formula; symmetry; system; functional; remark; result
clean C54-TiSi2(001); -; C atom (bonded to H, 2 C and Hf, and to Ti of the surface) of intact adsorbed HfCp(NMe2)3, coverage = 0.64/nm2; RPBE ΔSCF on r2SCAN+rVV10 geometries; "its lab check passed, but had no case like this; the thin slab distorts; the surface is metastable, as it has a lower form; partly dissociated, with a bond stretched by over 18%; at best metastable, as a reacted form is lower"; EB(C 1s) (EF = 0, calibrated to one experimental line) 284.33 eV
otherwise H-terminated Si(001)-(2×1); -; "reaction Ge2H5* + H* → GeH2* + GeH4(g) (elimination from an adsorbed fragment; the group's GeH3 leaves with the other site's H, and its Ge atom bonds to that site) at the two atoms of one dimer (Ge-Ge2H5 and Ge-H), simulation cell of area 2.36 nm²"; RPBE//r2SCAN+rVV10; not checked against measurements; activation energy, taken as the largest minimum-to-saddle rise 2.13 eV
monoclinic zirconia; P2_1/c, No. 14; niobium–chlorine defect pair (Nb_Zr–Cl_O), charge 0, spin 1, on the O site with 3 Zr at a mean 2.09 Å, about C1 symmetry, nucleus: Nb with 6 O at 2.11 to 2.24 Å and 1 Cl at 2.36 Å, part of the defect and with the most spin; r2SCAN on HSE06 geometries; "transition-metal guests' couplings missed their lab check; the orbital term is left out, and may be large; in a test radical the isotropic part was over 25% off the all-electron value"; anisotropic hyperfine constant b of ⁹³Nb (A∥ = a + 2b) 22.0 MHz
ZB gallium arsenide; -; silver on the gallium site, total spin moment of 1 μB in the -1 charge state and 0 μB in the -2 charge state; r2SCAN; such energies were too low in their lab check; "photon energy of vertical emission on electron capture at charge -1, if radiative 0.39 eV; vertical excitation energy from the defect level to the CBM, initial charge state -2 0.55 eV; vertical optical emission energy, defect to valence band, charge -2 before capture 0.40 eV; vertical optical ionization energy, hole to the valence band, initial charge state -1 0.56 eV"
wurtzite Zn0.67Mg0.33O with Ga on 4.17% of the cation sites and compensating vacancies on 2.08% of the cation sites; -; stress-free, one quasi-random Zn29Mg16Ga2O48 cell, single domain; LDA; not checked against measurements; "stiffness tensor element c11 204 GPa; stiffness tensor element c12 121 GPa; stiffness tensor element c13 106 GPa; stiffness tensor element c33 187 GPa; stiffness tensor element c44 41 GPa"
amorphous In-Ga-O with In:Ga = 2:1; -; "O atom (bonded to 3 In and 1 Ga; 2.43 Å from the defect) at an O vacancy holding one H (charge -1; as H on metal; the missing O was bonded to 2 In and 1 Ga; nearest metals Ga at 1.5 Å, In at 2.0 Å, In at 2.6 Å, In at 3.2 Å and Ga at 3.2 Å)"; r2SCAN; "such values missed their lab check; a learned potential made the glass; it may ionize in a larger cell; metals trap two of the electrons, and in HSE06 such forms are almost never as stable as charge +1"; "electric quadrupole coupling constant C_Q of the O-17 nucleus 2.36 MHz; quadrupolar asymmetry 0.42"
initially bare α-Al2O3(0001), then modified (added HF: 0.7 per nm²); -; recoil ejection of F from the surface, PKA: outermost F with 1 F–Al bond to the surface, direction: outward normal, cell: 1.37 nm², temperature: 0 K; RPBE on r2SCAN geometries; not checked against measurements; energy cost of removing a neutral fluorine atom with all atomic positions fixed 7.04 eV
(2×1)-reconstructed Ge(100) carrying one H on every dimer atom and 4.7 adsorbed HCl/nm²; -; cell area 1.28 nm²; r2SCAN+rVV10; "a rebuilt layer, which a real surface needn't reach; this method missed its lab check on level shifts"; "vacuum-referenced VBM of the slab's upper half -5.98 eV; conduction band edge of the slab's upper half on the absolute (vacuum) scale -4.38 eV"